{"formula": "trigonal MoPd2Au2(10-10) surface", "sg": "P-3m1", "case": "4.8-Å-thick slab", "xc": "PBEsol", "electron work function [eV]": 4.96}
{"formula": "monoclinic Pt7Ag5(100) surface", "sg": "P2/m", "case": "11.9-Å-thick slab", "xc": "r2SCAN", "electron work function [eV]": 5.18}
{"formula": "Sr2PtZn", "sg": "P21/m", "case": "(010) surface, 8.8 Å film", "xc": "r²SCAN+SOC", "electron work function [eV]": 2.72}
{"formula": "rhombohedral ordered W1.5Mo1.5Al(10-10) surface", "sg": "R32", "case": "4.0-Å-thick slab", "xc": "LDA", "electron work function [eV]": 4.14}
{"formula": "tetragonal Ba8Ca(110) surface", "sg": "I4/mmm", "case": "9.0-Å-thick slab", "xc": "r²SCAN+SOC", "electron work function [eV]": 2.29}
{"formula": "ordered GeSe0.5Te0.5", "case": "Ge-site Li (Li_Ge) (3-fold site) in a sheet, 12.5% Li doping", "xc": "PBEsol", "remark": "doubtful", "electron work function [eV]": 4.43}
{"formula": "monoclinic Sc5Co2(110) surface", "sg": "C2/c", "case": "10.8-Å-thick slab", "xc": "PBEsol", "electron work function [eV]": 3.21}
{"formula": "Pd2Ni", "sg": "C2/m", "case": "(100) surface, 9.8 Å film", "xc": "PBEsol", "electron work function [eV]": 4.92}
{"formula": "orthorhombic TiMo3(010) surface", "sg": "Cmmm", "case": "11.2-Å-thick slab", "xc": "r2SCAN", "electron work function [eV]": 4.54}
{"formula": "tetragonal LuCo2Ge2(100) surface", "sg": "I4/mmm", "case": "7.7-Å-thick slab", "xc": "LDA", "electron work function [eV]": 4.56}
{"formula": "L12 CrPt3(311) surface", "case": "5.8-Å-thick slab", "xc": "r2SCAN", "electron work function [eV]": 4.99}
{"formula": "hexagonal Hf4AuZnC2(11-20) surface", "sg": "P-6m2", "case": "4.9-Å-thick slab", "xc": "PBEsol", "electron work function [eV]": 3.57}
{"formula": "tetragonal Hf3Te(110) surface", "sg": "I-4", "case": "7.9-Å-thick slab", "xc": "PBEsol", "electron work function [eV]": 3.81}
{"formula": "monoclinic Pt8PdAl2(001) surface", "sg": "C2/m", "case": "5.9-Å-thick slab", "xc": "vdW-DF3-opt2", "electron work function [eV]": 5.24}
{"formula": "orthorhombic Mg8Au3Bi2(010) surface", "sg": "Cmmm", "case": "14.6-Å-thick slab", "xc": "r2SCAN", "electron work function [eV]": 4.45}
{"formula": "FeRh2Al8", "case": "(001) thin film, ca. 11 Å thick, in the ordered crystal's own setting, outermost Al sites occupied by In", "xc": "PBEsol", "electron work function [eV]": 4.37}